Computed values

| compound | space group | system | method | remark | result |
|---|---|---|---|---|---|
| interstitial O in the subsurface of Ni/Si-terminated NiSi(010) | - | b < a < c setting, least strongly bound O of an adlayer of 5.2 nm⁻² (3/cell), others kept on the surface, lowest-energy site at 2.15 to 4.3 Å depth | rev-vdW-DF2 | metastable, as a structure with a displaced host atom lies lower | largest displacement of a host atom (in the cell, from all its O atoms together) 0.82 Å; strain energy of the host lattice (in the cell, from all its O atoms together) 2.18 eV |
| amorphous indium-gallium oxide (2:1 In:Ga) | - | O atom (neighbours Ga at 1.88 Å (which has 4 O), In at 2.27 Å (5 O), In at 2.28 Å (6 O), In at 2.30 Å (6 O)), pristine structure from quench run 5 | LAK ΔSCF on r2SCAN geometries | not checked against measurements; a learned potential made the glass | core-level O 1s binding-energy shift (relative to its element's mean in the defect-free film) 0.49 eV |
| hydroxylated (0001) surface of α-Al₂O₃ at a bridging OH coverage of 15.3 nm⁻² | - | band of the bend of OH bonded to two Al (mixed with the Al-O stretch of OH bonded to two Al; the 3rd highest in wavenumber of 3 such; one mode per cell) at the reacting site after the step Ru(chd)(CO)3 → Ru(chd)(CO)2* + CO (chd = 1,3-cyclohexadiene), simulation cell of 1.4 nm² | rev-vdW-DF2 | not checked against measurements; the product may have lower forms; less sure, as it couples to atoms that were held | infrared intensity (per cell, field normal to the surface) 5.5 km/mol |
| non-crystalline Nb₂O₅ | - | reaction Nb-O + H2S → Nb-SH + H-O of one molecule with one Nb-O bond, one site chosen for a low-lying TS, d(Nb–O) = 2.01 Å, ∠Nb–O–Nb = 151°, 5 O on the attacked Nb, 2 Nb on the leaving O | r2SCAN+rVV10 | a learned potential made the glass; other bonds change too | zero-point correction to the energy of the molecule beside the bond before it reacts (relative to the free gas and the empty glass) 0.12 eV |
| gaseous CoCp(CO)(py)⁺ | - | doublet, cation of: carbonyl(cyclopentadienyl)(pyridine)cobalt | ωB97X-D3(BJ) | - | Hirshfeld charge on the Co atom 0.18 e; Hirshfeld charge on the cyclopentadienyl ligand 0.27 e; Hirshfeld charge on the carbonyl ligand 0.14 e; Hirshfeld charge on the pyridine ligand 0.41 e; Hirshfeld spin population on the Co atom 0.96; Hirshfeld spin population on the cyclopentadienyl ligand 0.02 |
| bare InAs(110) | - | etch step HF(g) → F (on 1 In) + H (on 1 As) (HF splitting its H-F bond, starting over In and As), 1.57 nm² cell | r2SCAN+rVV10 | its k-points omit Γ, so the gap may be too wide | highest occupied level of the slab (before the step, relative to vacuum) -5.40 eV; lowest unoccupied level of the slab (before the step, relative to vacuum) -3.72 eV |
| initial intermediate in aqueous-phase Si–O bond breaking by HF₂⁻ in the SiF₃–OSi(OH)₃ cluster model of SiO₂ | - | 6 further explicit waters, etchant at 1 mol/L, associative path; at this point: adduct | B3LYP-D4/C-PCM | - | Si-O distance (bond to the leaving group) 1.636 Å |
| protolytic elimination of HCl from MoO(OH)Cl₃ + H₂O to form MoO(OH)₂Cl₂ in the gas phase | - | - | ωB97X-D3(BJ) | - | Mo-Cl distance (reacting bond in the first reactant) 2.29 Å; Mo-Cl Mayer bond order (reacting bond in the first reactant) 1.02; Hirshfeld charge on the Mo in the first reactant 0.88 e; H-O distance (reacting bond in the second reactant) 0.96 Å; H-O Mayer bond order (reacting bond in the second reactant) 1.00 |
| bare Mo(110) | - | one impact of a neutral 50 eV Ar atom, incident at 75° from the normal, on a line that passes 1.83 Å from Mo at the top and 1.43 Å from Mo at the top, slab at 0 K | r2SCAN molecular dynamics | the error in the total energy is over a tenth of the energy lost; one trajectory, not a mean | kinetic energy of the atoms that stay (at the run's end, after 217 fs) 0.64 eV; gain in potential energy (at the run's end, after 217 fs) 0.32 eV; energy carried off by the damping that stands for the surrounding solid (at the run's end, after 217 fs) 0.38 eV |
| polar Pca2_1 Hf₀.₅Zr₀.₅O₂(001) slab between the (110) faces of two aluminum electrodes shorted together | - | ferroelectric: ordered alloy, 8 cation layers, single domain, electrodes: FCC Al strained to the ferroelectric, interfaces: abrupt, polarization reference: cubic fluorite | RPBE on r2SCAN+rVV10 geometries | the same calculation in r2SCAN+rVV10 missed its lab check; the electrode is strained by up to 6.9%; an electrode reconstructed; includes any change in the interface's bonding | change in the electron barrier on polarization switching (pointing away from the electrode minus toward it) -0.41 eV |
| zinc-blende SiGe | F-43m | interstitial Cr, an ordered alloy, charge +1, spin 5/2, about Td symmetry, nucleus: Ge with 4 Si at 2.40 to 2.46 Å and 1 Cr at 2.82 Å, 2.82 Å from the atom with the most spin, mean of 6 alike | HSE06 hybrid DFT | the isotropic part lacks core polarization | isotropic ⁷³Ge hyperfine coupling a -0.70 MHz; axial ⁷³Ge hyperfine coupling b (A∥ = a + 2b) -0.65 MHz |
| CH₂CH₂I on (111)-oriented iridium with a preadsorbed MeCp density of 1.9 × 10¹⁴ cm⁻² | - | A = 1.61 nm² | RPBE//rev-vdW-DF2 | the same calculation in rev-vdW-DF2 missed its lab check on clean surfaces | formation energy (against CH4(g), HI(g) and H2(g)) 2.39 eV |
| Ga1 In1 O4 Zn1 | No. 160 | Ag substituting for Ga (Ag_{Ga}), ordered supercell, charge state 0, 1E+20 defects/cc, isotropic average | HSE06 (partly with r2SCAN force constants) + T-matrix and Boltzmann transport | the same calculation in r2SCAN missed its lab check; the real, disordered material conducts heat much less well | lattice thermal conductivity at 200 K 31.8 W/(m K); lattice thermal conductivity at 400 K 14.5 W/(m K); lattice thermal conductivity at 600 K 9.46 W/(m K) |
| amorphous indium-zinc oxide (5:1 In:Zn) | - | O atom (neighbours Zn at 1.91 Å (which has 4 O), Zn at 1.94 Å (5 O), In at 2.07 Å (5 O), In at 2.34 Å (6 O)), pristine structure from quench run 5 | HSE06 ΔSCF on r2SCAN geometries | not checked against measurements; a learned potential made the glass | core-level O 1s binding-energy shift (relative to its element's mean in the defect-free film) 0.08 eV |
| the aqueous cleavage of the Ge-O bond of Ge(OH)3-OSiH3 (a cluster model of SiGe's oxide) by acid hydrolysis with H3O⁺ | - | 2 further explicit waters, etchant at 1 mol/L, associative path | LC-ωPBE-D3(BJ)/SMD//B3LYP-D4 | this method missed its lab check; probably too high, as the hydronium must stay beside the bond | Gibbs energy barrier at 25 °C (largest rise from the reactants or any minimum reached first) 61.6 kJ/mol; log10 of the Eyring rate per bond in s⁻¹ (25 °C, 1 mol/L of etchant) 2.0 |
| 4H-SiC | - | Tc substituting for Si (Tc_{Si}), 4H polytype, charge +1, spin 1, on the quasi-cubic site of Si, about C3v symmetry, nucleus: C with 3 Si at 1.89 to 1.91 Å and 1 Tc at 1.97 Å, 1.97 Å from the atom with the most spin, mean of 3 alike | HSE06 hybrid DFT | - | principal ¹³C hyperfine value (smallest in size) -10.8 MHz; principal ¹³C hyperfine value (middle in size) -11.7 MHz; principal ¹³C hyperfine value (largest in size) -15.1 MHz; core-polarization part of the isotropic ¹³C hyperfine coupling 0.40 MHz |